Computed values

Task: estimate the HSE06 result for tetragonal Lu$_{2}$CuO$_{4}$ [I4/mmm].
Answer: largest atomic magnetic moment 0.66 Bohr magnetons and μ$_{0M}$ 0.00 T

Task: estimate the r2SCAN result for monoclinic LiAg$_{2}$F$_{6}$ [C2/c].
Answer: shear modulus G 16 GPa and Young's modulus E 44 GPa